Crystal	Symmetry	Functional	Result	observed
Br₆K₃Sc	No. 15	r²SCAN+rVV10	density 3.15 g/cm³; energy above competing phases 23 meV/atom; cohesive energy 3.56 eV/atom	-
sodium oxalate	No. 14	r²SCAN+rVV10	density 2.45 g/cm³; energy above competing phases 19 meV/atom; cohesive energy 5.31 eV/atom	-
O₄₇PtSb₃₂	No. 1	r²SCANh	density 5.81 g/cm³	-
P₂ScZr	No. 141	r²SCAN	density 4.43 g/cm³; energy above competing phases 4 meV/atom; cohesive energy 5.75 eV/atom; states at Fermi level 0.36 per eV per atom	-
Al₇Au₂₃CuILa₁₆	No. 1	r²SCAN	density 10.16 g/cm³; cohesive energy 4.43 eV/atom; states at Fermi level 0.591 per eV per atom	-
Li2CaHf2N4	R-3m	r²SCAN	density 7.65 g/cm³; cohesive energy 5.71 eV/atom	-
Li3YPt2In2	R3m	GGA-PBEsol	density 8.66 g/cm³; energy above competing phases 26 meV/atom; states at Fermi level 0.45 per eV per atom	-
alpha-tin monosulfide	No. 62	vdW-DF3-opt2	density 5.13 g/cm³; energy above competing phases -123 meV/atom	density = 5.08 g/cm³ (288 to 298 K)
Ge₂Si	No. 138	r²SCAN+rVV10	density 4.29 g/cm³; energy above competing phases 55 meV/atom; cohesive energy 4.26 eV/atom	-
GaSc₂Te	No. 141	r²SCAN	density 5.28 g/cm³; energy above competing phases 7 meV/atom; cohesive energy 4.31 eV/atom; states at Fermi level 0.67 per eV per atom	-
GeTe₄Zn₂	No. 164	r²SCAN+rVV10	density 5.82 g/cm³; energy above competing phases 171 meV/atom; cohesive energy 2.65 eV/atom; states at Fermi level 0.54 per eV per atom	-
O₂RbY	No. 194	r²SCAN+rVV10	density 5.09 g/cm³; energy above competing phases -135 meV/atom; cohesive energy 5.74 eV/atom	-
AcCSi₂W₂	No. 123	r²SCAN	density 10.78 g/cm³; energy above competing phases 27 meV/atom; cohesive energy 6.41 eV/atom; states at Fermi level 0.36 per eV per atom	-
Ge₃Sc₄Se	No. 63	r²SCAN	density 5.10 g/cm³; energy above competing phases 22 meV/atom; cohesive energy 4.92 eV/atom; states at Fermi level 0.47 per eV per atom	-
Hf₂I₇Rb₃	No. 15	r²SCAN+rVV10	density 5.28 g/cm³; energy above competing phases 85 meV/atom; cohesive energy 3.41 eV/atom	-
F₂NZr₂	No. 164	r²SCAN	density 5.94 g/cm³; energy above competing phases 136 meV/atom; cohesive energy 6.28 eV/atom; states at Fermi level 0.20 per eV per atom	-